Computed values

Bi1 In1 Te3 (P21/m), (101) surface plane by the study of adsorption in HSE06+D4 (starting from r2SCAN+rVV10's structures) → E_ads of CO (HSE06+D4) -0.17 eV
Ni2 O8 Te3 (C2/c), (111) surface plane by the study of adsorption in HSE06+D4 (starting from r2SCAN's structures) → E_ads of CO (HSE06+D4) 0.04 eV, E_ads of H2O (HSE06+D4) -0.79 eV, HSE06-D4 relative adsorption energy ΔΔE_ads(CO − H2O) 0.83 eV
diindium pentatelluride(II), (001) surface plane by the study of adsorption in HSE06+D4 (starting from r2SCAN+rVV10's structures) → E_ads of CO (HSE06+D4) -0.14 eV
BeSnP2 (I-42d), (110) surface by the study of adsorption in HSE06+D4 (starting from r2SCAN's structures) → E_ads of CO (HSE06+D4) -0.75 eV
Fe2Ge3O8 (C2/m), (100) surface by the study of adsorption in HSE06+D4 (starting from r2SCAN's structures) → E_ads of CO (HSE06+D4) -0.74 eV, E_ads of H2O (HSE06+D4) -0.84 eV, HSE06-D4 relative adsorption energy ΔΔE_ads(CO − H2O) 0.09 eV
BaGa2As2 (P21/c), (121) surface by the study of adsorption in HSE06+D4 (starting from r2SCAN's structures) → E_ads of CO (HSE06+D4) -0.36 eV
K1 Mg1 P1 (P4/nmm), (001) surface plane by the study of adsorption in HSE06+D4 (starting from r2SCAN+rVV10's structures) → E_ads of CO (HSE06+D4) -0.25 eV
ordered In0.125Ga0.875As (F-43m), (110) surface plane by the study of adsorption in HSE06+D4 (starting from r2SCAN's structures) (remark: on one of two sides that nearly tie) → E_ads of CO (HSE06+D4) -0.44 eV
Cu2O (Pn-3m), (111) surface by the study of adsorption in HSE06+D4 (starting from r2SCAN's structures) → E_ads of CO (HSE06+D4) -1.46 eV
zirconium(IV) molybdate (Pmn21), (010) surface plane by the study of adsorption in HSE06+D4 (starting from r2SCAN's structures) → E_ads of CO (HSE06+D4) -0.56 eV
N1 Ti1 Zr2 (Immm), (103) surface plane by the study of adsorption in HSE06+D4 (starting from r2SCAN's structures) → E_ads of CO (HSE06+D4) -4.34 eV
MgSnAsP (I212121), (001) surface by the study of adsorption in HSE06+D4 (starting from r2SCAN's structures) → E_ads of CO (HSE06+D4) -0.50 eV
chalcopyrite silver thioaluminate, (110) surface plane by the study of adsorption in HSE06+D4 (starting from r2SCAN's structures) → E_ads of CO (HSE06+D4) -0.66 eV
W7Mo (Im-3m), (110) surface by the study of adsorption in HSE06+D4 (starting from r2SCAN's structures) → E_ads of CO (HSE06+D4) -2.38 eV
rock-salt magnesium selenide (Fm-3m), (100) surface plane by the study of adsorption in HSE06+D4 (starting from r2SCAN's structures) → E_ads of CO (HSE06+D4) -0.48 eV
B4 Mo2 Ti3 W1 (Pm), (012) surface plane by the study of adsorption in HSE06+D4 (starting from r2SCAN's structures) → E_ads of CO (HSE06+D4) -2.786 eV